* hexagonal MoP (space group P-6m2), iridium diffusion by exchange with a vacancy, substitutional on the Mo site, paired with V_Mo: optB86b-vdW on r2SCAN geometries (remark: not checked against measurements; a structure wasn't relaxed in its final electronic state; a saddle isn't fully relaxed; an upper bound; activation energies built on it missed their lab check) migration barrier (within the (001) plane) 3.90 eV, upper bound on the migration barrier (in all three dimensions) 5.52 eV, top of the highest hop in which the guest moves (above the lowest guest-vacancy pair) 1.60 eV